DFT results

* Ba6RhAs2I3 [C2/m]: r²SCAN+rVV10 hole band mass in a direction inclined at 2° to [100] 7.5 m_0, hole effective mass along the b axis 8.7 m_0, m* of holes at 2° from the normal to (001) 13 m_0
* monoclinic Li4CrVO6 [No. 5]: r²SCAN+U m* of holes at 2° from the normal to (001) 5.1 m_0, hole effective mass along the b axis 7.2 m_0, hole band mass in a direction inclined at 2° to [100] 17 m_0
* Y(OH)2Br [P21/m]: r²SCAN+rVV10 hole band mass in a direction inclined at 3° to [100] 0.66 m_0, hole effective mass along the b axis 3.3 m_0, m* of holes at 3° from the normal to (001) 8.7 m_0
* trigonal FeAu2CrS4 [No. 164]: r²SCAN hole effective mass in the ab plane 0.78 m_0, hole effective mass along the c axis 0.59 m_0